Computed values

| crystal | symmetry | method | remark | energy of mixing from RuNi2Al3 and RuPt2Al3 in the Cmmm structure [meV/atom] |
|---|---|---|---|---|
| Al6NiPt3Ru2 | Cm | SCAN | doubtful: it includes the strain energy of another functional's geometry | -1.970 |
| Al3NiPtRu | C2/m | SCAN | doubtful: it includes the strain energy of another functional's geometry | -5.574 |